r2SCAN predicts that BiZn2Ba4AsSb2 (No. 6) has an electron effective mass m* of 0.43 m_e.